Relaxed structures from a DFT study of C on N's site next to Mg on B's site in BN (F-43m)

They can include metastable forms, forms that only their symmetry keeps from distorting, and reference structures, such as a clean host or a free molecule. Many lattices were held, and may come from another functional. Learned potentials proposed many of the starting structures, and made any amorphous part.

A supercell with the defect (107 B, 1 C, 1 Mg and 107 N atoms), relaxed in r2SCAN:
216
Lattice="0 10.8294 0 -10.8294 0 0 0 0 10.8294" pbc="T T T"
B -7.192 0.01 0.009
B -0.052 0.035 0.035
B -9.014 1.833 0.009
B -5.41 1.808 -0.001
B -7.216 3.614 -0.001
B -3.615 3.61 0.001
B -0.002 3.612 0.002
B -5.415 5.41 0.001
B -1.815 5.402 0.009
B -3.622 7.209 0.009
B -0.038 7.183 0.029
B -8.989 8.973 0.035
B -5.412 9.022 0.002
B -1.842 8.986 0.029
N -9.905 0.934 0.933
N -6.309 0.908 0.908
N -2.713 0.904 0.903
N -8.116 2.715 0.908
N -4.515 2.707 0.903
N -0.907 2.709 0.906
N -9.927 4.508 0.906
N -6.317 4.509 0.903
N -2.715 4.505 0.909
N -8.121 6.311 0.904
N -4.52 6.309 0.909
N -0.909 6.279 0.939
N -9.927 8.105 0.92
N -6.315 8.117 0.906
N -2.745 8.115 0.939
N -8.091 9.949 0.934
N -4.517 9.927 0.906
N -0.92 9.926 0.92
B -9.015 0.01 1.832
B -5.41 0 1.807
B -1.818 -0.001 1.812
B -7.215 1.809 1.809
B -3.613 1.805 1.805
B -0.017 1.823 1.822
B -9.025 3.614 1.807
B -5.415 3.61 1.805
B -1.811 3.61 1.809
B -7.219 5.411 1.805
B -3.613 5.411 1.809
B -0.006 5.4 1.819
B -9.025 7.207 1.812
B -5.415 7.213 1.809
B -1.815 7.209 1.819
B -7.202 9.007 1.822
B -3.624 9.018 1.819
B -0.002 9.022 1.809
N -8.117 0.908 2.715
N -4.515 0.904 2.707
N -0.907 0.906 2.709
N -9.926 2.709 2.709
N -6.317 2.707 2.707
N -2.712 2.708 2.707
N -8.121 4.509 2.707
N -4.515 4.51 2.709
N -0.905 4.504 2.716
N -9.926 6.309 2.713
N -6.317 6.312 2.707
N -2.713 6.311 2.716
N -8.118 8.117 2.709
N -4.52 8.119 2.716
N -0.905 8.12 2.71
N -9.925 9.929 2.708
N -6.315 9.928 2.709
N -2.716 9.928 2.713
B -7.217 0 3.614
B -3.614 0.002 3.609
B -0.002 0.002 3.612
B -9.025 1.808 3.614
B -5.415 1.806 3.609
B -1.811 1.81 3.609
B -7.219 3.609 3.609
B -3.612 3.611 3.61
B -0.005 3.612 3.611
B -9.023 5.41 3.609
B -5.414 5.413 3.61
B -1.807 5.414 3.615
B -7.215 7.213 3.609
B -3.611 7.217 3.615
B 0 7.217 3.612
B -9.022 9.022 3.612
B -5.413 9.02 3.611
B -1.808 9.025 3.612
N -9.927 0.906 4.508
N -6.317 0.904 4.509
N -2.715 0.909 4.505
N -8.121 2.707 4.509
N -4.515 2.709 4.51
N -0.905 2.716 4.504
N -9.925 4.505 4.505
N -6.315 4.51 4.51
N -2.709 4.513 4.513
N -8.116 6.31 4.505
N -4.511 6.315 4.513
N -0.903 6.316 4.512
N -9.924 8.12 4.509
N -6.309 8.119 4.504
N -2.709 8.122 4.512
N -8.119 9.927 4.508
N -4.52 9.929 4.505
N -0.905 9.93 4.508
B -5.415 0.002 5.41
B -1.815 0.01 5.402
B -7.219 1.805 5.411
B -3.613 1.81 5.411
B -0.006 1.82 5.4
B -9.023 3.609 5.41
B -5.414 3.611 5.412
B -1.807 3.615 5.413
B -10.826 5.407 5.406
B -7.215 5.411 5.411
B -3.608 5.417 5.416
B -9.015 7.21 5.402
B -5.409 7.217 5.413
B -1.801 7.223 5.42
B -7.205 9.019 5.4
B -3.618 9.028 5.406
B 0 9.025 5.415
B -9.026 10.828 5.413
N -8.121 0.904 6.311
N -4.52 0.909 6.309
N -0.909 0.939 6.279
N -9.926 2.713 6.309
N -6.317 2.708 6.312
N -2.713 2.716 6.311
N -8.116 4.505 6.309
N -4.511 4.514 6.315
N -0.903 4.512 6.315
N -9.919 6.288 6.288
N -6.308 6.311 6.311
N -2.705 6.32 6.32
N -8.085 8.115 6.279
N -4.512 8.122 6.315
N -0.897 8.128 6.318
N -9.929 9.925 6.31
N -6.311 9.928 6.309
N -2.736 9.935 6.288
B -7.212 -0.001 7.206
B -3.622 0.01 7.209
B -0.037 0.03 7.183
B -9.025 1.813 7.206
B -5.415 1.81 7.213
B -1.815 1.819 7.209
B -7.215 3.61 7.213
B -3.611 3.615 7.217
B 0 3.612 7.216
B -9.015 5.402 7.209
B -5.409 5.414 7.217
B -1.801 5.42 7.223
B -10.798 7.203 7.203
B -7.205 7.209 7.209
B -3.605 7.223 7.223
B -8.995 8.987 7.183
B -5.412 9.025 7.216
B -1.821 9.056 7.203
N -9.776 7.993 7.993
N -1.032 10.078 7.993
N -9.927 0.92 8.105
N -6.315 0.906 8.117
N -2.745 0.939 8.115
N -8.118 2.71 8.117
N -4.52 2.716 8.119
N -0.905 2.71 8.12
N -9.924 4.508 8.119
N -6.309 4.504 8.119
N -2.709 4.512 8.122
N -8.085 6.279 8.115
N -4.512 6.316 8.122
N -0.897 6.318 8.128
N -6.314 8.12 8.12
N -2.707 8.128 8.128
N -8.105 9.927 8.105
N -4.516 9.93 8.119
B -8.987 0.037 8.976
B -5.412 0.002 9.021
B -1.842 0.03 8.987
B -7.201 1.823 9.008
B -3.624 1.82 9.018
B -0.002 1.81 9.022
B -9.022 3.612 9.021
B -5.413 3.612 9.02
B -1.808 3.612 9.024
B -7.205 5.4 9.018
B -3.618 5.406 9.028
B 0 5.415 9.024
B -8.995 7.182 8.987
B -5.412 7.217 9.024
B -7.215 9.022 9.022
B -3.609 9.025 9.024
B -1.822 7.203 9.057
Mg -10.777 9.077 9.078
N -8.089 0.936 9.947
N -4.517 0.906 9.927
N -0.92 0.92 9.926
N -9.925 2.708 9.929
N -6.314 2.71 9.927
N -2.716 2.713 9.928
N -8.119 4.508 9.927
N -4.52 4.505 9.928
N -0.905 4.508 9.93
N -9.929 6.31 9.925
N -6.311 6.309 9.928
N -2.737 6.288 9.934
N -8.105 8.105 9.927
N -4.516 8.119 9.93
N -6.316 9.929 9.929
N -2.715 9.925 9.925
N -1.032 7.993 10.077
C -9.673 10.181 10.182
B -1.818 1.813 10.828
B -9.027 5.413 10.827
B -7.212 7.206 10.828
B -3.611 10.827 10.827
